* unsupported 8-cation-layer (011) slab cleaved from ferroelectric o-ZrO$_{2}$ (Pca21), polar axis c, 1×2 cell, with 3 × (OH⁻ added on the positive face and H⁺ added on the negative face) per 76 Å² cell: r2SCAN+rVV10 (remark: not checked against measurements; it may have no barrier to the lower form; only metastable) mean nearest-neighbor cation–anion distance in cation layer 1 from the polarization's positive face 2.086 Å, mean nearest-neighbor cation–anion distance in cation layer 2 from the polarization's positive face 2.152 Å, mean nearest-neighbor cation–anion distance in cation layer 3 from the polarization's positive face 2.154 Å, mean nearest-neighbor cation–anion distance in cation layer 4 from the polarization's positive face 2.164 Å, mean nearest-neighbor cation–anion distance in cation layer 5 from the polarization's positive face 2.160 Å, mean nearest-neighbor cation–anion distance in cation layer 6 from the polarization's positive face 2.148 Å
* free-standing (100) slab of tetragonal (P42/nmc) HfO$_{2}$ with 8 cation layers, indexed on a 3.6 × 3.6 × 5.2 Å cell, bare: r2SCAN+rVV10 (remark: not checked against measurements; the film left that phase as it relaxed, and what it became depends on the search) average bond length in cation layer 1 from the surface (averaged over both surfaces) 2.101 Å, average bond length in cation layer 2 from the surface (averaged over both surfaces) 2.125 Å, average bond length in cation layer 3 from the surface (averaged over both surfaces) 2.107 Å, average bond length in cation layer 4 from the surface (averaged over both surfaces) 2.115 Å